Simulation summary

α-cristobalite SiO₂(101) surface with 4.9 single silanol groups per nm², band of the torsion of OH bonded to Hf (one mode per cell) at the reacting site after the step Hf-O-H* + AlMe3 → Hf-O-AlMe2* + CH4 (earlier: HfCl4 binds at O-H and loses Cl as HCl, then H2O replaces the grafted group's Cl with OH, releasing HCl (three times)), 1.6 nm² cell by rev-vdW-DF2 (remark: not checked against measurements; the product may have lower forms; less sure, as it couples to atoms that were held) -> integrated IR absorption intensity per cell, polarised along the surface normal 8.8 km/mol